Computed values

Q: What does SevenNet-l3i5 (machine-learned potential) give for tetragonal MnCo₄Ge₆ (I4̄2m, No. 121)?
A: The B0 is 123 GPa.